PBEsol ΔSCF on r²SCAN+rVV10 geometries run on non-crystalline Al2O3 carrying 7.2 OH per nm² of surface, surface Al atom (bonded to 5 O, and to O of the adsorbate; 1.9 Å below the adsorbate-free surface's top heavy atom) beside intact adsorbed HCOOH, surface coverage 0.90 nm⁻² (remark: one small patch, and a learned potential made the glass; the surface is metastable, as it has a lower form; its calibration, in a metal, may not carry over; at best metastable, as a reacted form is lower) finished: Al 2p3/2 BE (vs. E_vac of the adsorbate-free surface, one-point calibration to experiment) = 79.80 eV